Relaxed structures from a DFT study of Pb on Ge's site at the perfect screw dislocation in Ge (Fd-3m)

They can include metastable forms and reference structures, such as a clean host or a free molecule. Learned potentials proposed many of the starting structures, and made any amorphous part.

The defect in the dipole's cell (Ge575Pb, charge +2), relaxed in r2SCAN:
576
Lattice="21.2816 -19.7002 2.0054 20.7081 19.7002 -2.014 0 0 16.0607" pbc="T T T"
Ge 30.173 10.256 -1.01
Ge 27.837 9.488 -0.785
Ge 13.863 6.901 -0.66
Ge 13.87 9.359 -0.726
Ge 25.513 6.222 -0.584
Ge 16.186 10.204 -0.588
Ge 23.171 10.289 -0.577
Ge 16.186 12.667 -0.552
Ge 25.486 13.593 -0.615
Ge 18.549 6.141 -0.494
Ge 20.863 6.984 -0.486
Ge 20.854 9.447 -0.531
Ge 23.165 12.753 -0.522
Ge 18.499 13.508 -0.479
Ge 18.58 3.68 -0.344
Ge 18.478 15.968 -0.338
Ge 20.782 16.824 -0.319
Ge 20.72 19.281 -0.056
Ge 14.184 -0.473 0.05
Ge 16.441 0.379 -0.031
Ge 40.816 0.405 -0.003
Ge 5.837 0.472 0.082
Ge 30.083 0.571 0.194
Ge 25.758 -3.66 0.421
Ge 14.112 -2.938 0.378
Ge 5.713 2.921 0.375
Ge 36.076 3.626 0.395
Ge 33.761 2.765 0.514
Ge 28.073 -2.811 0.586
Ge 8.045 3.671 0.631
Ge 11.825 -6.293 0.748
Ge 11.832 -3.874 0.669
Ge 8.044 6.15 0.736
Ge 30.47 -6.991 0.871
Ge 31.355 6.977 0.871
Ge 31.359 9.437 0.946
Ge 10.361 9.413 1.014
Ge 9.47 -6.983 1.08
Ge 10.359 6.947 1.094
Ge 32.779 -6.176 1.227
Ge 28.999 6.285 1.198
Ge 12.696 10.189 1.236
Ge 32.778 -3.697 1.326
Ge 28.991 3.865 1.266
Ge 26.675 10.292 1.276
Ge 26.673 12.761 1.34
Ge 7.064 -2.773 1.435
Ge 12.748 2.798 1.404
Ge 15.047 6.105 1.395
Ge 24.353 7.016 1.448
Ge 17.359 9.402 1.436
Ge 24.347 9.478 1.414
Ge 15.012 13.481 1.443
Ge 26.692 2.967 1.546
Ge 15.066 3.642 1.55
Ge 22.038 6.173 1.528
Ge 17.365 6.941 1.488
Ge 19.675 10.243 1.476
Ge 19.667 12.704 1.523
Ge 21.979 13.548 1.509
Ge 4.75 -3.638 1.558
Ge 35.109 -2.941 1.584
Ge 10.751 -0.567 1.677
Ge 19.756 2.86 1.697
Ge 22.062 3.709 1.671
Ge 21.95 16.007 1.659
Ge 26.58 0.526 1.811
Ge 34.998 -0.49 1.865
Ge 17.535 -0.451 2.038
Ge 24.36 -0.392 1.976
Ge 2.292 0.44 1.984
Ge 12.966 0.37 1.965
Ge 19.836 0.402 1.985
Ge 37.312 0.374 1.977
Ge 6.973 -0.339 2.113
Ge 20.041 -16.839 2.276
Ge 22.345 -15.985 2.296
Ge 22.247 -3.692 2.315
Ge 17.594 -2.91 2.285
Ge 22.322 -13.525 2.439
Ge 19.958 -6.997 2.447
Ge 15.286 -3.752 2.387
Ge 24.558 -2.841 2.364
Ge 37.257 2.823 2.354
Ge 4.543 3.74 2.387
Ge 17.658 -12.764 2.479
Ge 24.636 -12.687 2.514
Ge 17.65 -10.3 2.534
Ge 19.967 -9.46 2.492
Ge 15.301 -6.211 2.529
Ge 22.272 -6.156 2.46
Ge 15.338 -13.604 2.569
Ge 24.635 -10.225 2.552
Ge 26.96 -6.926 2.632
Ge 10.622 -2.892 2.615
Ge 32.571 3.674 2.648
Ge 12.987 -9.494 2.736
Ge 26.952 -9.385 2.693
Ge 12.987 -7.043 2.742
Ge 29.315 -3.686 2.72
Ge 29.306 -6.154 2.817
Ge 30.314 0.652 2.77
Ge 9.198 3.008 2.764
Ge 32.561 6.135 2.8
Ge 9.101 0.599 3.048
Ge 30.175 10.267 3.012
Ge 33.981 -7.057 3.234
Ge 8.297 -6.129 3.159
Ge 30.225 3.033 3.18
Ge 11.547 6.111 3.171
Ge 8.312 -3.654 3.281
Ge 11.55 3.641 3.317
Ge 27.845 7.017 3.273
Ge 13.863 9.395 3.296
Ge 27.844 9.48 3.263
Ge 31.627 -2.909 3.357
Ge 13.869 6.929 3.362
Ge 16.187 10.212 3.428
Ge 23.167 10.281 3.436
Ge 25.481 13.58 3.387
Ge 18.542 6.132 3.518
Ge 25.521 6.205 3.453
Ge 20.857 6.976 3.525
Ge 20.851 9.439 3.481
Ge 16.18 12.673 3.463
Ge 23.163 12.743 3.489
Ge 18.494 13.515 3.538
Ge 36.283 -3.759 3.589
Ge 3.544 -2.835 3.624
Ge 16.258 2.818 3.615
Ge 25.538 3.744 3.582
Ge 38.589 -2.913 3.69
Ge 23.233 2.898 3.701
Ge 18.569 3.669 3.666
Ge 18.471 15.977 3.681
Ge 20.775 16.827 3.701
Ge 38.538 -0.454 3.935
Pb 28.062 -0.33 3.9
Ge 3.38 -0.391 3.983
Ge 21.007 -0.417 4.022
Ge 16.302 0.37 3.992
Ge 23.29 0.442 3.989
Ge 34.018 0.369 4.012
Ge 40.837 0.402 3.986
Ge 20.697 19.282 3.987
Ge 13.983 -0.489 4.099
Ge 5.636 0.46 4.062
Ge 23.521 -16.806 4.278
Ge 18.861 -16.031 4.317
Ge 18.767 -3.727 4.309
Ge 21.073 -2.875 4.289
Ge 31.812 -0.578 4.259
Ge 18.793 -6.187 4.449
Ge 25.74 -3.677 4.447
Ge 14.109 -2.938 4.392
Ge 5.711 2.923 4.391
Ge 36.07 3.645 4.426
Ge 18.832 -13.569 4.466
Ge 25.808 -13.502 4.525
Ge 21.147 -12.727 4.456
Ge 21.137 -10.265 4.502
Ge 23.454 -9.431 4.545
Ge 16.478 -7.023 4.524
Ge 23.444 -6.97 4.493
Ge 14.179 -12.773 4.625
Ge 16.485 -9.483 4.558
Ge 25.76 -6.139 4.597
Ge 11.776 -3.687 4.646
Ge 28.086 -2.951 4.643
Ge 33.752 2.798 4.561
Ge 28.128 -12.688 4.7
Ge 14.171 -10.32 4.694
Ge 28.13 -10.231 4.717
Ge 11.78 -6.167 4.75
Ge 7.989 3.859 4.686
Ge 8 6.279 4.767
Ge 30.47 -6.997 4.904
Ge 31.357 6.951 4.877
Ge 30.461 -9.456 4.972
Ge 10.365 9.422 5.032
Ge 31.354 9.419 4.957
Ge 9.464 -6.966 5.107
Ge 10.355 6.963 5.103
Ge 32.824 -6.303 5.23
Ge 29.041 6.139 5.227
Ge 32.838 -3.883 5.306
Ge 29.046 3.651 5.328
Ge 12.693 10.206 5.282
Ge 26.657 10.315 5.289
Ge 7.073 -2.815 5.416
Ge 15.046 6.09 5.407
Ge 17.36 9.399 5.449
Ge 24.34 9.478 5.429
Ge 26.656 12.772 5.359
Ge 12.759 2.758 5.451
Ge 22.029 6.175 5.543
Ge 17.364 6.934 5.503
Ge 24.343 7.017 5.464
Ge 19.677 10.242 5.489
Ge 19.672 12.705 5.534
Ge 15.015 13.482 5.468
Ge 21.987 13.552 5.521
Ge 4.755 -3.659 5.559
Ge 35.116 -2.942 5.6
Ge 26.695 2.945 5.618
Ge 15.074 3.621 5.569
Ge 9.067 0.551 5.689
Ge 19.748 2.86 5.709
Ge 22.054 3.713 5.685
Ge 21.961 16.014 5.67
Ge 35.206 -0.48 5.937
Ge 17.532 -0.456 6.001
Ge 6.853 -0.387 5.977
Ge 24.472 -0.391 6.03
Ge 19.814 0.402 5.972
Ge 37.457 0.375 6.01
Ge 12.847 0.324 6.129
Ge 2.287 0.437 6.052
Ge 26.749 0.515 6.053
Ge 20.046 -16.844 6.287
Ge 22.351 -15.996 6.308
Ge 22.247 -3.688 6.333
Ge 17.585 -2.912 6.291
Ge 15.279 -3.759 6.405
Ge 24.56 -2.844 6.392
Ge 37.28 2.82 6.361
Ge 4.54 3.739 6.401
Ge 22.326 -13.535 6.453
Ge 17.66 -12.756 6.499
Ge 24.64 -12.696 6.53
Ge 19.969 -9.456 6.511
Ge 19.96 -6.993 6.468
Ge 15.299 -6.219 6.536
Ge 22.276 -6.153 6.478
Ge 15.342 -13.594 6.598
Ge 17.652 -10.294 6.553
Ge 24.631 -10.237 6.567
Ge 26.949 -6.965 6.644
Ge 9.198 2.875 6.631
Ge 12.979 -9.497 6.721
Ge 26.957 -9.428 6.704
Ge 12.976 -7.035 6.707
Ge 29.289 -3.733 6.743
Ge 32.51 3.634 6.698
Ge 10.624 -3.021 6.777
Ge 32.523 6.111 6.824
Ge 29.284 -6.186 6.86
Ge 31.713 -0.617 6.923
Ge 30.172 10.253 7.022
Ge 10.718 -0.612 7.062
Ge 8.276 -6.125 7.184
Ge 31.631 -3.031 7.227
Ge 11.527 6.105 7.179
Ge 27.835 7.026 7.238
Ge 27.837 9.48 7.246
Ge 33.978 -7.037 7.301
Ge 8.273 -3.656 7.329
Ge 11.508 3.632 7.299
Ge 13.871 9.359 7.305
Ge 30.198 2.87 7.364
Ge 13.863 6.9 7.37
Ge 16.186 10.204 7.442
Ge 25.486 13.593 7.414
Ge 18.549 6.14 7.536
Ge 25.513 6.218 7.467
Ge 20.862 6.984 7.544
Ge 20.854 9.447 7.499
Ge 23.171 10.289 7.453
Ge 16.187 12.666 7.478
Ge 23.165 12.753 7.507
Ge 36.282 -3.761 7.604
Ge 3.565 -2.839 7.63
Ge 16.276 2.826 7.641
Ge 25.522 3.764 7.617
Ge 18.5 13.508 7.551
Ge 38.585 -2.911 7.716
Ge 23.221 2.896 7.711
Ge 18.58 3.68 7.686
Ge 18.479 15.968 7.693
Ge 20.782 16.825 7.711
Ge 33.844 0.318 7.871
Ge 38.543 -0.457 8.007
Ge 3.52 -0.39 8.005
Ge 20.958 -0.42 8.023
Ge 16.442 0.378 7.999
Ge 23.251 0.435 7.978
Ge 40.819 0.405 8.031
Ge 20.724 19.281 7.976
Ge 14.185 -0.474 8.079
Ge 27.848 -0.396 8.089
Ge 5.837 0.472 8.112
Ge 23.515 -16.805 8.304
Ge 18.873 -16.021 8.329
Ge 18.753 -3.726 8.322
Ge 21.058 -2.878 8.301
Ge 30.069 0.547 8.311
Ge 14.112 -2.939 8.408
Ge 5.714 2.92 8.405
Ge 36.073 3.621 8.427
Ge 18.842 -13.562 8.48
Ge 21.155 -12.721 8.468
Ge 21.145 -10.26 8.516
Ge 16.463 -7.029 8.541
Ge 23.452 -6.961 8.509
Ge 18.779 -6.189 8.464
Ge 25.751 -3.668 8.459
Ge 33.758 2.755 8.546
Ge 25.809 -13.503 8.55
Ge 14.148 -12.777 8.644
Ge 16.472 -9.491 8.575
Ge 23.461 -9.422 8.559
Ge 25.773 -6.132 8.608
Ge 28.07 -2.833 8.618
Ge 14.145 -10.307 8.709
Ge 11.832 -3.875 8.699
Ge 8.045 3.67 8.661
Ge 28.122 -12.67 8.768
Ge 28.127 -10.218 8.764
Ge 11.824 -6.295 8.779
Ge 8.045 6.148 8.767
Ge 30.472 -7 8.927
Ge 31.35 6.969 8.901
Ge 30.467 -9.46 8.998
Ge 31.356 9.432 8.977
Ge 9.47 -6.985 9.111
Ge 10.361 6.943 9.128
Ge 10.363 9.407 9.051
Ge 28.995 6.277 9.233
Ge 32.781 -6.177 9.261
Ge 28.985 3.856 9.309
Ge 12.697 10.188 9.267
Ge 26.674 10.293 9.304
Ge 32.782 -3.696 9.359
Ge 12.747 2.797 9.433
Ge 15.047 6.105 9.425
Ge 24.344 9.486 9.446
Ge 26.672 12.762 9.369
Ge 7.064 -2.773 9.465
Ge 17.365 6.941 9.517
Ge 24.348 7.026 9.484
Ge 17.359 9.402 9.466
Ge 19.675 10.244 9.506
Ge 15.013 13.481 9.474
Ge 21.979 13.55 9.538
Ge 4.75 -3.638 9.588
Ge 35.112 -2.941 9.616
Ge 26.704 2.924 9.613
Ge 15.064 3.642 9.579
Ge 22.035 6.175 9.56
Ge 19.667 12.705 9.553
Ge 10.75 -0.568 9.705
Ge 19.753 2.86 9.73
Ge 22.058 3.711 9.705
Ge 21.951 16.008 9.689
Ge 34.99 -0.49 9.899
Ge 24.372 -0.396 10.034
Ge 2.294 0.441 10.015
Ge 12.965 0.369 9.993
Ge 19.824 0.404 10.024
Ge 37.307 0.374 10.01
Ge 26.63 0.459 9.984
Ge 17.527 -0.452 10.072
Ge 6.973 -0.339 10.143
Ge 20.042 -16.839 10.307
Ge 22.346 -15.984 10.327
Ge 22.235 -3.697 10.343
Ge 17.59 -2.912 10.316
Ge 15.283 -3.754 10.418
Ge 24.541 -2.845 10.394
Ge 37.259 2.823 10.384
Ge 4.543 3.741 10.418
Ge 22.323 -13.524 10.47
Ge 17.655 -12.767 10.51
Ge 24.636 -12.685 10.546
Ge 19.966 -9.462 10.523
Ge 19.955 -6.999 10.479
Ge 22.269 -6.158 10.491
Ge 15.335 -13.608 10.6
Ge 17.648 -10.302 10.565
Ge 24.636 -10.223 10.583
Ge 15.298 -6.214 10.56
Ge 10.622 -2.892 10.645
Ge 26.952 -9.383 10.725
Ge 26.959 -6.924 10.663
Ge 29.314 -3.66 10.747
Ge 32.551 3.641 10.68
Ge 12.984 -9.498 10.767
Ge 12.985 -7.046 10.773
Ge 9.199 3.007 10.795
Ge 32.545 6.111 10.829
Ge 29.297 -6.134 10.86
Ge 30.107 0.592 10.958
Ge 30.174 10.268 11.042
Ge 9.101 0.598 11.079
Ge 8.297 -6.128 11.189
Ge 30.198 3.005 11.229
Ge 11.549 6.106 11.202
Ge 33.984 -7.058 11.266
Ge 8.312 -3.653 11.311
Ge 11.551 3.637 11.348
Ge 27.841 7.026 11.302
Ge 13.864 9.395 11.327
Ge 27.841 9.486 11.291
Ge 31.63 -2.902 11.388
Ge 13.87 6.928 11.392
Ge 25.481 13.581 11.416
Ge 18.539 6.134 11.548
Ge 25.518 6.21 11.482
Ge 20.849 9.441 11.511
Ge 16.187 10.212 11.459
Ge 23.164 10.29 11.466
Ge 16.181 12.672 11.493
Ge 23.161 12.749 11.52
Ge 36.284 -3.76 11.621
Ge 16.254 2.818 11.645
Ge 25.536 3.749 11.613
Ge 20.854 6.979 11.556
Ge 18.494 13.516 11.568
Ge 38.589 -2.913 11.72
Ge 3.545 -2.835 11.654
Ge 23.232 2.897 11.733
Ge 18.565 3.671 11.697
Ge 18.472 15.977 11.711
Ge 20.775 16.828 11.731
Ge 27.982 -0.341 11.91
Ge 38.538 -0.453 11.964
Ge 3.382 -0.391 12.014
Ge 16.293 0.37 12.022
Ge 23.282 0.44 12.028
Ge 33.979 0.372 12.032
Ge 40.837 0.402 12.016
Ge 20.697 19.283 12.016
Ge 13.976 -0.489 12.13
Ge 20.999 -0.418 12.056
Ge 5.637 0.46 12.093
Ge 23.523 -16.806 12.309
Ge 18.863 -16.028 12.347
Ge 18.763 -3.729 12.34
Ge 21.069 -2.876 12.32
Ge 31.769 -0.576 12.313
Ge 14.108 -2.938 12.423
Ge 5.711 2.923 12.422
Ge 18.835 -13.566 12.497
Ge 21.15 -12.721 12.487
Ge 21.143 -10.257 12.533
Ge 23.456 -6.951 12.523
Ge 18.789 -6.19 12.48
Ge 25.748 -3.639 12.465
Ge 36.071 3.645 12.455
Ge 25.809 -13.501 12.556
Ge 16.479 -9.49 12.589
Ge 23.462 -9.416 12.575
Ge 16.475 -7.027 12.555
Ge 25.776 -6.109 12.624
Ge 28.065 -2.778 12.594
Ge 33.754 2.8 12.592
Ge 14.166 -12.788 12.655
Ge 28.129 -12.687 12.73
Ge 14.164 -10.331 12.725
Ge 28.131 -10.23 12.747
Ge 11.775 -3.687 12.676
Ge 7.989 3.859 12.716
Ge 11.779 -6.167 12.78
Ge 8.001 6.278 12.797
Ge 30.469 -6.989 12.933
Ge 31.358 6.955 12.905
Ge 30.46 -9.451 13.003
Ge 31.355 9.422 12.986
Ge 9.464 -6.966 13.137
Ge 10.356 6.96 13.132
Ge 10.367 9.419 13.058
Ge 32.824 -6.302 13.26
Ge 32.834 -3.883 13.337
Ge 29.039 6.163 13.258
Ge 12.694 10.205 13.311
Ge 26.656 10.32 13.319
Ge 7.073 -2.814 13.446
Ge 29.039 3.687 13.35
Ge 15.046 6.09 13.438
Ge 26.655 12.775 13.389
Ge 12.759 2.758 13.482
Ge 17.364 6.935 13.535
Ge 24.337 7.028 13.486
Ge 17.36 9.4 13.481
Ge 24.338 9.486 13.456
Ge 19.677 10.243 13.52
Ge 15.015 13.482 13.497
Ge 4.755 -3.658 13.589
Ge 35.112 -2.941 13.629
Ge 26.709 2.93 13.623
Ge 15.073 3.621 13.6
Ge 22.027 6.178 13.571
Ge 19.672 12.706 13.565
Ge 21.986 13.554 13.553
Ge 9.068 0.551 13.721
Ge 19.744 2.862 13.737
Ge 22.05 3.716 13.712
Ge 21.961 16.015 13.701
Ge 26.842 0.479 13.921
Ge 17.522 -0.456 14.029
Ge 35.191 -0.476 13.952
Ge 6.854 -0.387 14.008
Ge 24.517 -0.382 14.037
Ge 19.801 0.404 13.998
Ge 37.448 0.375 14.033
Ge 2.288 0.437 14.082
Ge 12.845 0.324 14.162
Ge 20.048 -16.843 14.316
Ge 22.352 -15.993 14.338
Ge 17.584 -2.912 14.322
Ge 15.279 -3.759 14.436
Ge 22.251 -3.683 14.362
Ge 24.563 -2.832 14.417
Ge 37.28 2.82 14.39
Ge 4.54 3.74 14.431
Ge 22.329 -13.532 14.482
Ge 17.659 -12.755 14.528
Ge 19.971 -9.453 14.54
Ge 19.963 -6.99 14.498
Ge 22.28 -6.147 14.509
Ge 15.341 -13.593 14.628
Ge 24.642 -12.691 14.56
Ge 17.653 -10.292 14.582
Ge 24.635 -10.23 14.597
Ge 15.298 -6.218 14.566
Ge 26.96 -9.418 14.732
Ge 12.976 -7.034 14.737
Ge 26.954 -6.951 14.669
Ge 29.27 -3.662 14.732
Ge 9.198 2.875 14.662
Ge 32.519 3.647 14.724
Ge 12.979 -9.495 14.751
Ge 10.624 -3.02 14.808
Ge 29.277 -6.136 14.865
Ge 31.737 -0.622 14.935
Ge 32.528 6.121 14.852
Ge 10.718 -0.611 15.095
Ge 8.277 -6.124 15.214
Ge 11.527 6.105 15.208
Ge 33.978 -7.038 15.33
Ge 31.625 -3.028 15.257
Ge 11.508 3.633 15.33
Ge 27.834 7.038 15.267
Ge 8.273 -3.655 15.36
Ge 30.203 2.902 15.368
Ge 36.28 -3.76 15.632
Ge 25.52 3.772 15.61
Ge 38.583 -2.911 15.746
Ge 3.566 -2.839 15.66
Ge 16.276 2.826 15.672
Ge 23.222 2.898 15.734
Ge 33.852 0.326 15.9
Ge 38.538 -0.457 16.031
Ge 3.52 -0.39 16.035
Ge 20.962 -0.418 16.032
Ge 27.856 -0.38 16.043
Ge 23.258 0.435 15.978
Ge 23.516 -16.804 16.334
Ge 21.064 -2.874 16.331
Ge 18.873 -16.021 16.358
Ge 18.758 -3.723 16.352
Ge 18.843 -13.561 16.509
Ge 21.155 -12.72 16.497
Ge 21.146 -10.258 16.546
Ge 23.457 -6.956 16.539
Ge 18.782 -6.186 16.494
Ge 25.81 -13.501 16.579
Ge 16.474 -9.488 16.605
Ge 23.463 -9.419 16.589
Ge 16.466 -7.026 16.571
Ge 25.778 -6.125 16.637
Ge 14.152 -12.771 16.674
Ge 14.147 -10.302 16.738
Ge 28.122 -12.667 16.796
Ge 28.127 -10.215 16.791
Ge 30.467 -9.453 17.014
